First-principles data

RPBE//rev-vdW-DF2 run on NH2NH on the (110) surface of molybdenum precovered with 6.2 bromine atoms per nm², 1.12 nm² cell (remark: the same calculation in rev-vdW-DF2 missed its lab check on clean surfaces) finished: formation energy (against NH3(g) and H2(g)) = 1.10 eV, change in adsorption energy from the clean surface (positive if weaker) = 0.54 eV
RPBE//rev-vdW-DF2 run on SiF3 adsorbed on Ni-terminated δ-Ni2Si(100) (axes b < a < c) (remark: the same calculation in rev-vdW-DF2 missed its lab check) finished: formation energy (against HF(g), SiH4(g) and H2(g)) = -3.87 eV
r²SCAN run on interstitial N2 in amorphous In-Zn-O (In:Zn = 1:1), at a site beside a void where it rests at charge 0 as an N2 molecule, with N bonded to Zn at 2.37 Å, and N bonded to Zn at 2.17 Å, Zn at 2.36 Å, Fermi level at the conduction band minimum, against N2 gas (remark: a learned potential made the glass; not checked against measurements; without dispersion; one site in one model) finished: formation energy (charge 0) = 2.12 eV
RPBE//rev-vdW-DF2 run on atomic Pt adsorbate on the Si-terminated PtSi(011) slab (axis setting b < a < c) (remark: the same calculation in rev-vdW-DF2 missed its lab check) finished: formation energy (against Pt(s)) = 0.42 eV
DD-PBE0 run on low-density amorphous InGaZnO4 (5.53 g/cm³) with one O atom replaced by N, at an O site originally bonded to Ga at 1.87 Å, In at 2.11 Å, In at 2.24 Å, In at 2.42 Å, Fermi level at the conduction band minimum, against ½N2 and ½O2 (remark: a learned potential made the glass; not checked against measurements, and a related check on crystals missed; one site in one model; includes a lasting rearrangement of the glass) finished: formation energy (charge +1) = 5.60 eV
HISS run on interstitial H near the interface of amorphous SiO2 on amorphous InGaZnO4 (model 2), 2.0 Å into the amorphous SiO2 from interface 2, bonded to 1 O at charge +1, bonded to 1 Ga + 1 In at charge -1, Fermi level at the VBM of amorphous InGaZnO4, against H2 molecules (remark: one site in one model; its depth differs with its charge; not checked against measurements) finished: formation energy (charge -1) = 4.17 eV
r2SCAN+rVV10//rev-vdW-DF2 run on SiClF on Si-terminated C54-TiSi2(111) (remark: the same calculation in rev-vdW-DF2 missed its lab check) finished: formation energy (against HF(g), SiH4(g), HCl(g) and H2(g)) = -2.49 eV
optB88-vdW//rev-vdW-DF2 run on CH3CH adsorbate on NbSi2(10-12), Si-terminated (remark: the same calculation in rev-vdW-DF2 missed its lab check) finished: formation energy (against CH4(g) and H2(g)) = 1.08 eV
optB88-vdW//rev-vdW-DF2 run on cyclo-CH2CH2CHCHCH adsorbed on Ir(211) (remark: the same calculation in rev-vdW-DF2 missed its lab check) finished: formation energy (against CH4(g) and H2(g)) = 2.76 eV
HSE06 (relaxed in HSE06) run on O-site F dopant in a-Ga2O3, at an O site originally bonded to Ga at 1.82 Å, Ga at 1.84 Å, Ga at 1.89 Å, Fermi level at the conduction band minimum, against ½F2 and ½O2 (remark: a learned potential made the glass; not checked against measurements; one site in one model; the ion has left its site, so it's more like an interstitial near a neutral vacancy) finished: formation energy (charge -1) = 0.65 eV
r²SCAN run on C vacancy near the interface of SiO2 on 4H-SiC(11-20), 3.8 Å into the 4H-SiC from interface 2, at a site bonded to 4 Si, Fermi level at the VBM of 4H-SiC, against graphite (remark: one site in one model; the carrier is trapped on other atoms nearby; not checked against measurements) finished: formation energy (charge -2) = 8.75 eV
r2SCAN+rVV10//rev-vdW-DF2 run on SiH2OH adsorbate on a Mo/Si-terminated (110) slab of tetragonal MoSi2 (remark: the same calculation in rev-vdW-DF2 missed its lab check) finished: formation energy (against H2O(g), SiH4(g) and H2(g)) = -1.91 eV
RPBE//rev-vdW-DF2 run on Co(cyclo[CCHCHCHCH]) adsorbed on Si-terminated CoSi2(111) (remark: the same calculation in rev-vdW-DF2 missed its lab check) finished: formation energy (against Co(s), CH4(g) and H2(g)) = 6.20 eV
HSE run on Cl_i defect in amorphous In-Ga-Zn oxide, cation ratio In:Ga:Zn = 1:1:4, at a site where it rests at charge -1 as a chloride ion, with Cl bonded to Zn at 2.42 Å, In at 2.60 Å, Zn at 2.71 Å, Fermi level at the conduction band minimum, against ½Cl2 (remark: a learned potential made the glass; not checked against measurements; one site in one model) finished: formation energy (charge -1) = -1.36 eV
rev-vdW-DF2 run on ScI2(ads) on Al3Sc(111) with Al/Sc termination (remark: this method missed its lab check) finished: formation energy (against Sc(s), HI(g) and H2(g)) = -5.05 eV
r²SCAN run on interstitial O in amorphous Ga-Zn oxide (Ga:Zn = 2:1), at a site where it rests at charge 0 as a peroxide ion, with O bonded to Ga at 1.92 Å, Zn at 1.96 Å, and O bonded to Ga at 1.87 Å, Fermi level at the conduction band minimum, against ½O2 (remark: a learned potential made the glass; not checked against measurements, and a related check on crystals missed; one site in one model) finished: formation energy (charge -2) = -2.12 eV
optB88-vdW//rev-vdW-DF2 run on single-atom C adsorbate on the Si termination of tetragonal WSi2(112) (remark: the same calculation in rev-vdW-DF2 missed its lab check; the surface itself rearranges) finished: formation energy (against CH4(g) and H2(g)) = 2.09 eV
RPBE//rev-vdW-DF2 run on CHCC(CH)CHC adsorbed on the Ru (10-15) facet (remark: the same calculation in rev-vdW-DF2 missed its lab check) finished: formation energy (against CH4(g) and H2(g)) = 8.13 eV
DD-PBE0 run on chlorine-on-oxygen substitutional defect in amorphous indium-gallium-zinc oxide (In:Ga:Zn molar ratio of 4:1:1), at an O site originally bonded to Zn at 1.96 Å, In at 2.09 Å, In at 2.14 Å, In at 2.20 Å, Fermi level at the conduction band minimum, against ½Cl2 and ½O2 (remark: a learned potential made the glass; not checked against measurements; one site in one model; the ion has left its site, so it's more like an interstitial near a neutral vacancy; includes a lasting rearrangement of the glass) finished: formation energy (charge -1) = 3.33 eV
DD-PBE0 run on interstitial O in amorphous In-Ga-Zn oxide (In:Ga:Zn = 10:1:1), at a site where it rests at charge 0 as a peroxide ion, with O bonded to In at 2.09 Å, In at 2.24 Å, and O bonded to Zn at 2.06 Å, In at 2.14 Å, Fermi level at the conduction band minimum, against ½O2 (remark: a learned potential made the glass; not checked against measurements, and a related check on crystals missed; a single hole may be bound too weakly; one site in one model; a lower form of another sort isn't counted) finished: formation energy (charge -1) = 0.26 eV
DD-PBE0 run on fluorine-on-oxygen substitutional defect in amorphous indium-gallium-zinc oxide (In:Ga:Zn molar ratio of 1:3:2), at an O site originally bonded to Ga at 1.87 Å, In at 2.07 Å, In at 2.07 Å, Fermi level at the conduction band minimum, against ½F2 and ½O2 (remark: a learned potential made the glass; not checked against measurements; one site in one model; the ion has left its site, so it's more like an interstitial near a neutral vacancy) finished: formation energy (charge -1) = -0.44 eV
HISS run on N on O's site in amorphous In-Ga-Zn oxide (In:Ga:Zn = 5:1:6), at an O site originally bonded to In at 2.03 Å, Zn at 2.05 Å, In at 2.09 Å, Zn at 2.44 Å, Fermi level at the conduction band minimum, against ½N2 and ½O2 (remark: a learned potential made the glass; not checked against measurements, and a related check on crystals missed; one site in one model) finished: formation energy (charge +1) = 5.65 eV, formation energy (charge -1) = 4.26 eV
r²SCAN run on substitutional fluorine impurity (F_O) in an amorphous oxide of In and Ga in the atomic ratio 2:1, at an O site originally bonded to Ga at 1.87 Å, Ga at 1.89 Å, In at 2.41 Å, In at 2.47 Å, Fermi level at the conduction band minimum, against ½F2 and ½O2 (remark: a learned potential made the glass; not checked against measurements; one site in one model) finished: formation energy (charge +1) = -0.46 eV
HISS run on +2 charge state of a peroxide created by self-trapping of holes in a-In-Zn-O (In-to-Zn ratio of 2 to 1), on atoms within a few Å of an O site at the top of the valence band, originally bonded to Zn at 1.90 Å, Zn at 2.06 Å, In at 2.19 Å, In at 2.34 Å, Fermi level at the conduction band minimum, against the perfect film (remark: a learned potential made the glass; not checked against measurements, and a related check on crystals missed; one site in one model) finished: formation energy (charge +2) = 2.94 eV